Crystal, Space group, System, Method, Net magnetic moment [μB per atom], expt.
Ni₃Pt, P6̄m2, -, PBE, 0.59, Ni0.75Pt0.25 (alloy): saturation moment per atom = 0.44 μB
MnZnTe2, R-3m, -, r2SCAN, 1.12, -
MnCoPt, P3m1, -, r2SCAN, 2.08, -
CrAlO2Cl2, Pmm2, +3% uniaxial strain along [010], LDA (VWN), 0.50, -
ScMn₆Sn₆, P6/mmm, -, PBE, 0.99, -
V₄MnB₂Ge, I4/mcm, -, PBE, 0.00, -
FeGe2, Fmmm, -1% biaxial strain in the (110) plane, PBEsol, 0.00, -
MgCo₂V₂O₈, C2/m, -, PBE+U, 0.46, -
Co₂ZnNb₂O₈, C2/c, -, r2SCAN, 0.00, -
TiVFe₂, P4/mmm, +3.6% uniaxial deformation along [001], LDA, 0.12, -
CaCr₂O₄ (calcium chromite), Pnma, -, r2SCAN, 0.00, -
NbMnN, I4̄m2, cell parameters taken from VMnN, PBEsol, 0.48, -